[DFT (r2SCAN)] V2CrCo3Ga2 in Pn-3m: mean Bader basin volume (V) = 9.9 Å³, mean Bader basin volume (Cr) = 11.3 Å³, mean Bader basin volume (Co) = 12.9 Å³, mean Bader basin volume (Ga) = 12.7 Å³
[DFT (r2SCAN)] Yb2RaF8 in C2/m: mean Bader basin volume (Ra) = 25.6 Å³, mean Bader basin volume (Yb) = 11.5 Å³, mean Bader basin volume (F) = 13.2 Å³
[DFT (r2SCAN)] Cs2AuF4 in P4/mmm: mean Bader basin volume (Cs) = 34.4 Å³, mean Bader basin volume (Au) = 22.6 Å³, mean Bader basin volume (F) = 16.5 Å³
[DFT (r2SCAN)] C14 Be2Fe in P63/mmc: mean Bader basin volume (Fe) = 13.4 Å³, mean Bader basin volume (Be) = 2.8 Å³
[r2SCAN+rVV10] C10H8N2O4 in P21: mean Bader basin volume (C) = 9.0 Å³, mean Bader basin volume (H) = 5.7 Å³, mean Bader basin volume (O) = 16.9 Å³, mean Bader basin volume (N) = 9.0 Å³
[DFT (r2SCAN)] PdMnYSi2 in I-4m2: mean Bader basin volume (Y) = 15.2 Å³, mean Bader basin volume (Mn) = 12.8 Å³, mean Bader basin volume (Pd) = 20.0 Å³, mean Bader basin volume (Si) = 18.4 Å³
[DFT (r2SCAN)] VNa3S4 in P-421c: mean Bader basin volume (Na) = 9.8 Å³, mean Bader basin volume (V) = 9.7 Å³, mean Bader basin volume (S) = 35.2 Å³
[DFT (r2SCAN)] ZrGaSr2S5 in Cmc21: mean Bader basin volume (Sr) = 18.4 Å³, mean Bader basin volume (Ga) = 12.5 Å³, mean Bader basin volume (Zr) = 14.1 Å³, mean Bader basin volume (S) = 28.7 Å³
[DFT (r2SCAN)] YbLi2GeO2S2 in C2: mean Bader basin volume (Li) = 3.4 Å³, mean Bader basin volume (Yb) = 16.8 Å³, mean Bader basin volume (Ge) = 10.2 Å³, mean Bader basin volume (O) = 17.0 Å³, mean Bader basin volume (S) = 28.7 Å³
[DFT (r2SCAN)] In4AuPt2 in R-3m: mean Bader basin volume (Pt) = 24.6 Å³, mean Bader basin volume (Au) = 25.0 Å³, mean Bader basin volume (In) = 19.5 Å³
[DFT (r2SCAN)] Al5Pt2Ba in Immm: mean Bader basin volume (Ba) = 25.8 Å³, mean Bader basin volume (Pt) = 39.0 Å³, mean Bader basin volume (Al) = 11.2 Å³
[r2SCAN+rVV10] Ti3MnS8 in R-3m: mean Bader basin volume (Mn) = 9.0 Å³, mean Bader basin volume (Ti) = 8.6 Å³, mean Bader basin volume (S) = 25.0 Å³
[r2SCAN+rVV10] La8SiSb5 in I-4: mean Bader basin volume (La) = 25.4 Å³, mean Bader basin volume (Si) = 35.5 Å³, mean Bader basin volume (Sb) = 41.1 Å³
[DFT (r2SCAN)] Zn4CuNi5 in P4/mmm: mean Bader basin volume (Ni) = 11.8 Å³, mean Bader basin volume (Cu) = 11.0 Å³, mean Bader basin volume (Zn) = 11.0 Å³
[r2SCAN+rVV10] La4SbAs2Se in P2/m: mean Bader basin volume (La) = 23.5 Å³, mean Bader basin volume (Sb) = 42.2 Å³, mean Bader basin volume (As) = 35.9 Å³, mean Bader basin volume (Se) = 35.5 Å³
[DFT (r2SCAN)] HoOsB2 in Pnma: mean Bader basin volume (Ho) = 13.6 Å³, mean Bader basin volume (Os) = 18.0 Å³, mean Bader basin volume (B) = 8.7 Å³
[DFT (r2SCAN)] Ga2RuNi in Fm-3m: mean Bader basin volume (Ni) = 11.9 Å³, mean Bader basin volume (Ru) = 16.7 Å³, mean Bader basin volume (Ga) = 11.2 Å³
[DFT (r2SCAN)] InRh2Y5 in I4/mcm: mean Bader basin volume (Y) = 19.1 Å³, mean Bader basin volume (Rh) = 32.1 Å³, mean Bader basin volume (In) = 44.6 Å³
[DFT (r2SCAN)] Cs2ZrAs2O8 in P-3: mean Bader basin volume (Cs) = 36.4 Å³, mean Bader basin volume (Zr) = 10.1 Å³, mean Bader basin volume (As) = 7.6 Å³, mean Bader basin volume (O) = 17.6 Å³
[DFT (r2SCAN)] Rh2ScGe in I4/mmm: mean Bader basin volume (Sc) = 9.3 Å³, mean Bader basin volume (Rh) = 17.7 Å³, mean Bader basin volume (Ge) = 14.8 Å³
[DFT (r2SCAN)] Zn6Fe2Mn in C2/m: mean Bader basin volume (Mn) = 12.2 Å³, mean Bader basin volume (Fe) = 12.9 Å³, mean Bader basin volume (Zn) = 13.8 Å³
[DFT (r2SCAN)] MgAuGe in F-43m: mean Bader basin volume (Mg) = 6.2 Å³, mean Bader basin volume (Au) = 30.3 Å³, mean Bader basin volume (Ge) = 22.8 Å³
[r2SCAN+U] Sn2FeF6 in P21/c: mean Bader basin volume (Fe) = 9.6 Å³, mean Bader basin volume (Sn) = 27.1 Å³, mean Bader basin volume (F) = 16.2 Å³
[DFT (r2SCAN)] AgKCO3 in Ibca: mean Bader basin volume (K) = 18.9 Å³, mean Bader basin volume (Ag) = 19.3 Å³, mean Bader basin volume (C) = 3.0 Å³, mean Bader basin volume (O) = 14.9 Å³
[r2SCAN+rVV10] ordered Ba1.5Sr1.5BiN in P63/mmc: mean Bader basin volume (Ba) = 28.4 Å³, mean Bader basin volume (Sr) = 21.2 Å³, mean Bader basin volume (Bi) = 59.5 Å³, mean Bader basin volume (N) = 19.8 Å³
[DFT (r2SCAN)] Cu12PtPd3 in P4/mmm: mean Bader basin volume (Pd) = 15.6 Å³, mean Bader basin volume (Pt) = 17.6 Å³, mean Bader basin volume (Cu) = 11.2 Å³
[r2SCAN+rVV10] Ba(PF6)2 in P-4m2: mean Bader basin volume (Ba) = 23.9 Å³, mean Bader basin volume (P) = 2.2 Å³, mean Bader basin volume (F) = 14.5 Å³
[DFT (r2SCAN)] CuAu3Zn4 in R-3m: mean Bader basin volume (Cu) = 13.2 Å³, mean Bader basin volume (Au) = 20.0 Å³, mean Bader basin volume (Zn) = 11.5 Å³
[r2SCAN+rVV10] ordered HgSe0.5S0.5 in P3m1: mean Bader basin volume (Hg) = 26.2 Å³, mean Bader basin volume (Se) = 29.9 Å³, mean Bader basin volume (S) = 26.7 Å³
[DFT (r2SCAN)] Al7Ni5Ca in Imm2: mean Bader basin volume (Ca) = 12.2 Å³, mean Bader basin volume (Ni) = 19.3 Å³, mean Bader basin volume (Al) = 10.2 Å³
[r2SCAN+U] Tl2Ba2CuO6 in I4/mmm: mean Bader basin volume (Tl) = 19.2 Å³, mean Bader basin volume (Ba) = 22.5 Å³, mean Bader basin volume (Cu) = 9.9 Å³, mean Bader basin volume (O) = 14.0 Å³
[DFT (r2SCAN)] AlZn3Ag4La2 in P-4m2: mean Bader basin volume (La) = 23.8 Å³, mean Bader basin volume (Ag) = 24.3 Å³, mean Bader basin volume (Zn) = 17.4 Å³, mean Bader basin volume (Al) = 13.7 Å³